With DFT-HSE06, we obtain for Cuᵢ in tellurantimony (antimony telluride) a distance between Cu and its nearest neighbor Te in the +1 charge state of 2.56 Å.